{"formula": "β-Si3N4(0001) substrate with reactive-site densities of 6.0 NH2/nm² and 6.0 NH/nm²", "case": "reaction N-H* + Sb(NMe2)3 → N-Sb(NMe2)2* + HNMe2 (first ligand exchange), 1.50 nm² cell", "xc": "ωB97M-V//r²SCAN+rVV10", "remark": "not checked against measurements; includes a rearrangement after desorption", "E_des of the gaseous product [eV]": -0.51}